Simulation summary

ZnAgKS2 (space group I-4m2) / r²SCAN / total magnetic moment per atom: 0.00 Bohr magnetons per atom
MgTiF6 (magnesium fluorotitanate) (space group R-3) / r²SCAN / total magnetic moment per atom: 0.00 Bohr magnetons per atom
AlBaLi4 (space group R-3m) / GGA-PBEsol / total magnetic moment per atom: 0.00 Bohr magnetons per atom
Ta2SiTe2 (space group R3m) / GGA-PBEsol / total magnetic moment per atom: 0.00 Bohr magnetons per atom